Computed values

crystal & space group & functional & C$_{abs}$/V of a small sphere in water (400–700 nm) [μm²/μm³] & C$_{abs}$/V of a small sphere in water (700–1350 nm) [μm²/μm³] \\
\hline
Zr$_{2}$ScB$_{6}$ & P6/mmm, hexagonal & r²SCAN & 12 & 8.2 \\
Ni$_{3}$Ca$_{2}$Sr$_{2}$C$_{5}$ & C2/m, monoclinic & r²SCAN & 19 & 7.0 \\
Nb$_{2}$Ba$_{3}$O$_{7}$ & Cmmm, orthorhombic & r2SCAN+rVV10 & 7.9 & 36 \\
Hf$_{4}$BN$_{2}$ & Cmcm, orthorhombic & r²SCAN & 17 & 5.1 \\
Rh$_{9}$Y$_{2}$Ca & R$\bar{3}$m, rhombohedral & r²SCAN & 13 & 3.4 \\
Al$_{3}$CuNb$_{3}$Si$_{2}$ & P$\bar{6}$2m, hexagonal & r²SCAN & 11 & 3.4 \\
Ga$_{4}$PdCa & Cmcm, orthorhombic & r²SCAN & 14 & 3.4 \\
AlGa$_{2}$Pt$_{2}$NiZr$_{3}$ & Amm2, orthorhombic & r²SCAN & 12 & 3.7 \\
Ba2InGa3Al4 & P-4m2 & r²SCAN & 10 & 4.7 \\
LaBa$_{4}$Se$_{5}$ & I4/mmm, tetragonal & r2SCAN+rVV10 & 1.5 & 7.5 \\
SnRhNiTi & F$\bar{4}$3m, cubic & r²SCAN & 9.1 & 5.4 \\
In$_{3}$ZnAg$_{4}$Ba$_{2}$ & P$\bar{4}$m2, tetragonal & r²SCAN & 31 & 4.5 \\
CeNi4PdH7 & F-43m & r²SCAN & 21 & 4.9 \\
La2NiPtC & P4/mmm & r²SCAN & 19 & 7.2 \\
ZnPtBaGe$_{2}$ & I$\bar{4}$m2, tetragonal & r²SCAN & 17 & 8.3 \\
L21 InCu$_{2}$Nd & - & r²SCAN & 15 & 7.0 \\